Calculated properties

r²SCAN gives monoclinic LiNiP2O7 [C2, #5] a density of states within about 0.4 eV of the Fermi level of 0.237 states/eV per atom, a spin polarisation near the Fermi level of 19.53 % and a largest spin moment on one atom of 0.979 μB. PBEsol gives a neutral vacancy on the Sn sublattice (next to 6 Au) in monoclinic Au5CuSn6 [C2/m, #12] (simulation box of 36 atoms) a density of states within about 0.4 eV of the Fermi level of 0.403 states/eV per atom. PBEsol predicts that Si-site As (9-fold site) in orthorhombic Ta5Si3 [Fmmm, #69] (sublattice concentration 1/12) has a density of states within about 0.4 eV of the Fermi level of 0.387 states/eV per atom. PBEsol gives C substituting for N in GaAlNAs [P3m1] (25% C) (remark: doubtful) a density of states within about 0.4 eV of the Fermi level of 0.137 states/eV per atom.